compound; symmetry; system; method; remark; result
IrAl5; No. 47; +2.4% biaxial strain in the (010) plane, other dimensions held; PET-OMAD-S (machine-learned potential); -; softest optical mode frequency at q = 0 (negative if unstable) 96.79 cm^-1
C15 Laves phase BaPd2; -; -; r2SCAN meta-GGA; doubtful; ρ(300 K) 37.1 μΩ-cm
CdZn2S3; No. 44; -; vdW-DF3-opt2; -; average volume per atom 21.3 Å3/atom
Sn4PbTe5; No. 79; -; r2SCAN meta-GGA; doubtful: the cell's symmetry or starting geometry may have kept it from a lower structure; computed energy band gap 0.29 eV